Calculated properties

Crystal & Symmetry & Case & Method & Remark & Electron effective mass [electron masses] \\
\hline
tetragonal WSnO5 & I4mm & in the unit cell of TiWO5 & PBEsol & doubtful & 1.11 \\
Al4SeS3 & P3m1 & - & optB88-vdW & - & 0.51 \\
orthorhombic ZnSn2MgO4 & Imm2 & under 3 GPa pressure & rev-vdW-DF2 & - & 0.26 \\
Li4TaBiNb2O12 & R3 & +3% uniaxial strain along [0001], other dimensions held & PBEsol & - & 2.33 \\
hexagonal MoWS4 & P-6m2 & +1.8% shear, axes [1-100] and [0001] & PBE+D3(BJ) & doubtful & 0.56 \\
CoCO3 & R-3c & - & LAK & - & 2.44 \\
monoclinic GaAl2InPAs3 & Pm & (001) in-plane biaxial strain of +1% & PBE & - & 0.06 \\
GaAl3N4 & Cm & -2.25% biaxial strain in the (001) plane & PW91 & - & 0.29 \\